Calculated properties

Calculations on Sc2IrNi2Pt (space group C2/m) with GGA-PBEsol (remark: doubtful: the cell and its end members may not have kept one structure) yield a formation energy referenced to the R-3m phases of Sc2IrNi3 and Sc2IrPt3 of -52.99 meV atom⁻¹.